Simulation summary

1. TiSnPtS6 (space group No. 146), 2D sheet, 4 layers: HSEsol CBM effective mass 0.95 m_0
2. Y2Zn2In (space group No. 127), Zn_In^{0} defect, 30-atom cell, from the pure elements: PET-MAD-S 1.6 (machine-learned potential) formation enthalpy 0.83 eV
3. GaAl5As5Sb (space group No. 6), Vac_As^{0} defect (site 4 of 5), 48-atom cell: evGW0@r2SCAN calculated maximum bandgap in the neighbourhood of the Fermi energy 0.390 eV, calculated electronic gap between occupied and empty levels 0.390 eV
4. ordered Zr0.25Ti0.75Se2, Vac_Se^{0} defect (next to 2 Ti and 1 Zr) in a sheet, 36-atom cell: r2SCAN+rVV10 (remark: doubtful: the moment doesn't fit the electron count, so bands are partly filled on this k-mesh) cell spin magnetic moment 1.003 μB, largest atomic spin magnetic moment 0.263 μB
5. (100)-oriented Zr2AlSi2 surface (space group No. 71), 7.7 Å film: r2SCAN average nearest-neighbor distance ⟨dNN⟩ 2.591 Å, slab thickness d between the centres of the outermost atoms 6.201 Å, minimum atomic pair distance r_min 2.394 Å
6. (001)-oriented orthorhombic rhodium monogermanide surface, 6.5 Å film: MACE-MPA-0 (machine-learned potential) surface energy per unit area 1.39 J m⁻²
7. (101)-oriented ThP2S6 surface (space group No. 84), 11.3 Å film: r2SCAN average nearest-neighbor distance ⟨dNN⟩ 2.103 Å, slab thickness d between the centres of the outermost atoms 10.34 Å, minimum atomic pair distance r_min 1.917 Å
8. (100)-oriented RbNbAsO5Cl surface (space group No. 129), 6.7 Å film: r2SCAN+D3(BJ)-ATM surface energy per unit area 0.50 J m⁻²
9. CuCdHgAlS4 (space group No. 82): HSE06 calculated VBM–CBM gap 1.80 eV
10. La2ZnO2 (space group No. 139), Vac_Zn^{0} defect, 25-atom cell, from the pure elements: PBEsol formation enthalpy 0.18 eV
11. CoPS (space group P21/c): LDA (remark: doubtful: it includes the strain energy of another functional's geometry) heat of formation -0.81 eV per atom
12. HfTaSnSe6 (space group No. 8), 2D sheet, 1 layer: r2SCAN+D3(BJ)-ATM+SOC calculated VBM–CBM gap 0.00 eV